{"formula": "Y2WIr3", "sg": "P63/mmc, #194", "xc": "DFT (r2SCAN)", "G [GPa]": 81.8, "Young's modulus [GPa]": 216, "Poisson ratio": 0.32, "crystallographic density Dx [g/cc]": 14.2, "inverse volume compressibility [GPa]": 203, "universal anisotropy factor AU": 0.55}
{"formula": "Fr3Ce(PO4)2", "sg": "P-3m1", "xc": "r2SCAN+U", "P–O nearest-neighbor distance [Å]": 1.52, "Ce–O nearest-neighbor distance [Å]": 2.39, "Fr–O nearest-neighbor distance [Å]": 3.02}
{"formula": "K2Li2PaSe4", "sg": "C2/m, #12", "xc": "r2SCAN+rVV10", "net magnetization [μB per atom]": 0.0}
{"formula": "NaSnVO5", "sg": "C2/c", "xc": "DFT (r2SCAN)", "formation enthalpy [eV per atom]": -2.2}
{"formula": "ZnTaO3", "sg": "P-1, #2", "xc": "DFT (r2SCAN)", "second-order elastic constant C24 [GPa]": -2.8, "second-order elastic constant C25 [GPa]": 2.6, "second-order elastic constant C26 [GPa]": -27.4, "second-order elastic constant C34 [GPa]": -4.8, "second-order elastic constant C35 [GPa]": -1.5, "second-order elastic constant C36 [GPa]": -14.9}
{"formula": "MgCu6Si2", "sg": "P4/mmm, #123", "xc": "DFT (r2SCAN)", "Cu 3d PDOS at EF (states/eV/Cu atom)": 0.10, "Si 3p PDOS at EF (states/eV/Si atom)": 0.42}
{"formula": "Cd2As3At", "sg": "C2/c", "xc": "r2SCAN+rVV10", "n(At 6p) per atom summed over filled states": 5.6, "band center ε_6p − E_VBM of occupied At states [eV]": -2.31}
{"formula": "C14H15BrN2O4", "sg": "P21, #4", "xc": "r2SCAN+rVV10", "formation enthalpy [eV per atom]": -0.2}
{"formula": "α-PbO2-type GeO2", "sg": "Pbcn", "xc": "DFT (r2SCAN)", "electron DOS effective mass [m_e]": 0.25, "effective density of states for electrons at T = 300 K [cm⁻³]": 3.1e+18, "energy offset of the second conduction band from the first [eV]": 3.84, "hole effective mass mp* [m_e]": 2.3, "hole DOS mass mdh [m_e]": 4.8, "hole effective density of states (Nv) at 300 K [cm⁻³]": 2.7e+20}
{"formula": "BaNi12B6", "sg": "R-3m, #166", "xc": "DFT (r2SCAN)", "unscreened free-carrier plasma energy ħω_p [eV]": 2.98, "lowest of the three principal unscreened plasma energies [eV]": 2.76, "ħω of the lowest plasmon [eV]": 16.79, "−ε1/ε2 at 633 nm": 0.27, "solar absorptance of an opaque sample [%]": 41, "daylight transmission at 10 nm thickness [%]": 28}
{"formula": "CdSiN2", "sg": "Pna21", "xc": "r2SCAN shifted to the HSE06 gap", "refractive index at 589 nm for light polarized along a": 2.23, "index of refraction along b at a wavelength of 589 nm": 2.31, "refractive index n in the crystallographic c direction at λ = 589 nm": 2.29}
{"formula": "MnPd6Ga2", "sg": "C2/m", "xc": "DFT (r2SCAN)", "Mn–Pd nearest-neighbor distance [Å]": 2.56, "Pd–Ga nearest-neighbor distance [Å]": 2.58}
{"formula": "AgCrTiS4", "sg": "P2/m, #10", "xc": "DFT (r2SCAN)", "second-order elastic constant C46 [GPa]": -5.9}
{"formula": "C9H18ClN", "sg": "P21, #4", "xc": "r2SCAN+rVV10", "electron effective mass at 4° from [10−1] [m_e]": 0.88, "electron effective mass along b [m_e]": 1.2, "electron effective mass at 19° from [101] [m_e]": 3.0}
{"formula": "Tl4TeBr2", "sg": "I-42d, #122", "xc": "r2SCAN+rVV10", "energy above the hull (EAH) [meV/atom]": 27, "cohesion energy [eV per atom]": 2.80, "crystallographic density Dx [g/cc]": 7.77, "heat of formation with spin-orbit effects included [eV per atom]": -0.593}
{"formula": "BaCuGe", "sg": "Pnma, #62", "xc": "DFT (r2SCAN)", "Cu quadrupolar coupling constant CQ (absolute value) [MHz]": 14.3, "highest pure quadrupole resonance frequency of copper [MHz]": 8.24, "principal EFG component Vzz at the Ge site [×10²¹ V/m²]": 2.95, "EFG asymmetry (Ge)": 0.49, "Ge quadrupolar coupling constant CQ (absolute value) [MHz]": 14.0, "highest pure quadrupole resonance frequency of germanium [MHz]": 2.28}